Pt8Ge [I4/mmm] / SCAN+rVV10 / N(E) within ~0.2 eV of E$_F$: 0.943 states/eV per atom
Pt$_4$Cu$_3$Al [C2/m, No. 12], (100) surface plane, 7.9 Å thick / r2SCAN (remark: doubtful) / N(E) within ~0.2 eV of E$_F$: 0.546 states/eV per atom
CuSn$_2$ [Fm$\bar{3}$m, No. 225], (311) surface plane, 9.6 Å thick / PBEsol / N(E) within ~0.2 eV of E$_F$: 0.440 states/eV per atom
Ba$_3$Ag$_4$Sn$_2$ [C2/m, No. 12], (010) surface plane, 9.6 Å thick / HISS / N(E) within ~0.2 eV of E$_F$: 0.542 states/eV per atom
Sc$_8$InS$_4$ [I4/m, No. 87], (101) surface plane, 6.9 Å thick / PBEsol / N(E) within ~0.2 eV of E$_F$: 0.880 states/eV per atom
Co$_3$NiCu$_3$ [R3m, No. 160] / r2SCAN / N(E) within ~0.2 eV of E$_F$: 0.710 states/eV per atom / spin polarization near E$_F$: -61.42 % / maximum spin magnetic moment on a single atom: 1.946 μB
PdAu$_2$Cu$_2$Zn$_2$, thin (001)-oriented layer, approximately 12 Å thick, indexed in the ordered unit cell, with Ag on the outermost Au sites / HSE06 (remark: doubtful) / N(E) within ~0.2 eV of E$_F$: 0.225 states/eV per atom
TiCrAs [P$\bar{6}$2m, No. 189] / HISS / N(E) within ~0.2 eV of E$_F$: 0.329 states/eV per atom
ErNiC2 [Amm2] / r2SCAN / N(E) within ~0.2 eV of E$_F$: 0.856 states/eV per atom / average Fermi velocity: 1.313 10⁵ m/s / spin polarization near E$_F$: -70.04 % / maximum spin magnetic moment on a single atom: 2.914 μB
ZrAuGa [P6$_3$mc, No. 186], (11$\bar{2}$0) surface plane, 4.4 Å thick / r2SCAN+SOC (remark: doubtful) / N(E) within ~0.2 eV of E$_F$: 0.797 states/eV per atom
Hf$_3$Ti$_2$In, thin (010)-oriented layer, approximately 13 Å in thickness, {110}-oriented in the parent tetragonal frame, zirconium in place of the outermost titanium / optPBE-vdW / N(E) within ~0.2 eV of E$_F$: 1.228 states/eV per atom / spin polarization near E$_F$: 0.94 % / maximum spin magnetic moment on a single atom: 0.083 μB
HfRhCoGa [F$\bar{4}$3m, No. 216], (110) surface plane, 8.6 Å thick / MS0 / N(E) within ~0.2 eV of E$_F$: 0.401 states/eV per atom / spin polarization near E$_F$: 27.99 % / maximum spin magnetic moment on a single atom: 1.326 μB
Ti$_4$TaCo$_5$ [P4/mmm, No. 123], (110) surface plane, 8.2 Å thick / r2SCAN (remark: doubtful) / N(E) within ~0.2 eV of E$_F$: 0.638 states/eV per atom / spin polarization near E$_F$: 28.41 % / maximum spin magnetic moment on a single atom: 1.518 μB
LaZnAsN [R3m, No. 160] / r2SCAN+SOC / N(E) within ~0.2 eV of E$_F$: 0.767 states/eV per atom / average Fermi velocity: 2.741 10⁵ m/s
Ag$_4$Cu [P4/mmm, No. 123] / HSE06 / N(E) within ~0.2 eV of E$_F$: 0.239 states/eV per atom
V$_4$AuSiC$_2$ [P$\bar{6}$m2, No. 187] / rMS-RPBEl / N(E) within ~0.2 eV of E$_F$: 0.655 states/eV per atom
LaZn$_3$Al [I4mm, No. 107] / MS0 / N(E) within ~0.2 eV of E$_F$: 0.411 states/eV per atom
TbAg2Si2 [I4/mmm] / LDA+U / N(E) within ~0.2 eV of E$_F$: 0.213 states/eV per atom / spin polarization near E$_F$: 2.20 % / maximum spin magnetic moment on a single atom: 5.949 μB
LuAlSi [Cmcm, No. 63], (100) surface plane, 7.9 Å thick / optB88-vdW (remark: doubtful) / N(E) within ~0.2 eV of E$_F$: 0.460 states/eV per atom
SnGe$_3$ [R3m, No. 160] / optB86b-vdW / N(E) within ~0.2 eV of E$_F$: 0.067 states/eV per atom
Ti$_3$VC$_3$ [Cmcm, No. 63], (001) surface plane, 4.3 Å thick / PBEsol / N(E) within ~0.2 eV of E$_F$: 0.408 states/eV per atom
CaFeC [P4/nmm, No. 129], (101) surface plane, 12.6 Å thick / PBEsol / N(E) within ~0.2 eV of E$_F$: 0.621 states/eV per atom
SrPt$_2$InSb [P2$_1$/m, No. 11] / LDA / N(E) within ~0.2 eV of E$_F$: 0.532 states/eV per atom
In2AlAs3 [P-3m1], (10-10) surface, 16.9 Å film / HSE06 / N(E) within ~0.2 eV of E$_F$: 0.293 states/eV per atom